- Sr2LaYAg2Se6 (Cm): SevenNet-l3i5 (machine-learned potential) shear modulus (Hill average) 20.01 GPa, Young's modulus (Hill average) 52.62 GPa, Poisson's ratio (Hill average) 0.315, longitudinal speed of sound in a polycrystal 3.671 km/s, transverse speed of sound in a polycrystal 1.908 km/s, elastic Debye temperature 210.6 K
- NiPt2Pd (P4/mmm): EAM (force field) shear modulus (Hill average) 57.87 GPa, Young's modulus (Hill average) 160.5 GPa, elastic constant C11 337.4 GPa, elastic constant C12 180.4 GPa, elastic constant C13 212.5 GPa, elastic constant C33 252.8 GPa
- YRh2NiB (#123): MACE-MPA-0 (machine-learned potential) shear modulus (Hill average) 59.61 GPa, Young's modulus (Hill average) 159.0 GPa, elastic constant C11 283.5 GPa, elastic constant C12 106.5 GPa, elastic constant C13 97.69 GPa, elastic constant C33 266.0 GPa
- GeSi3C3Sn (#8): GGA-PBEsol shear modulus (Hill average) 105.7 GPa, Young's modulus (Hill average) 256.8 GPa, Poisson's ratio (Hill average) 0.214, Vickers hardness (empirical estimate) 15.96 GPa, longitudinal speed of sound in a polycrystal 7.863 km/s, transverse speed of sound in a polycrystal 4.741 km/s
- Ti2CuIn (#123): PET-OMat-S (machine-learned potential) shear modulus (Hill average) 35.75 GPa, Young's modulus (Hill average) 95.86 GPa, elastic constant C11 130.9 GPa, elastic constant C12 68.82 GPa, elastic constant C13 92.51 GPa, elastic constant C33 146.0 GPa
- GaSc2AlN4 (Cm): MACE-MPA-0 (machine-learned potential) shear modulus (Hill average) 110.2 GPa, Young's modulus (Hill average) 280.9 GPa, highest zone-centre vibration of the computed cell 630.9 cm⁻¹, energy of mixing from GaAl3N4 and GaSc3N4 in the C2/m structure 49.25 meV/atom, Poisson's ratio (Hill average) 0.274, longitudinal speed of sound in a polycrystal 8.549 km/s
- BaCa3Ag4Sn4 (#5): MACE-MPA-0 (machine-learned potential) shear modulus (Hill average) 21.20 GPa, Young's modulus (Hill average) 53.69 GPa, highest zone-centre vibration of the computed cell 143.9 cm⁻¹, energy of mixing from BaAgSn and CaAgSn in the Imm2 structure 14.28 meV/atom, Poisson's ratio (Hill average) 0.266, longitudinal speed of sound in a polycrystal 3.322 km/s
- ZnInGaS4 (#82): PET-OMAD-S (machine-learned potential) shear modulus (Hill average) 23.92 GPa, Young's modulus (Hill average) 60.19 GPa, elastic constant C11 61.54 GPa, elastic constant C12 36.36 GPa, elastic constant C13 30.29 GPa, elastic constant C33 57.51 GPa
- GaGeO3 (#162): SevenNet-0 (machine-learned potential) shear modulus (Hill average) 39.89 GPa, Young's modulus (Hill average) 106.3 GPa, elastic constant C11 213.2 GPa, elastic constant C12 85.97 GPa, elastic constant C13 58.06 GPa, elastic constant C33 145.5 GPa
- MgGa2SiN4 (#121): PET-OMAD-S (machine-learned potential) shear modulus (Hill average) 92.08 GPa, Young's modulus (Hill average) 235.8 GPa, elastic constant C11 273.2 GPa, elastic constant C12 124.3 GPa, elastic constant C13 150.8 GPa, elastic constant C33 215.3 GPa
- HfZrTa2Si2 (#8): PET-MAD-S 1.6 (machine-learned potential) shear modulus (Hill average) 98.65 GPa, Young's modulus (Hill average) 243.2 GPa, Poisson's ratio (Hill average) 0.233, longitudinal speed of sound in a polycrystal 5.075 km/s, transverse speed of sound in a polycrystal 2.995 km/s, elastic Debye temperature 381.9 K
- HfPtGa (#187): PET-OMat-S (machine-learned potential) shear modulus (Hill average) 45.78 GPa, Young's modulus (Hill average) 123.3 GPa, elastic constant C11 257.6 GPa, elastic constant C12 155.1 GPa, elastic constant C13 102.9 GPa, elastic constant C33 118.4 GPa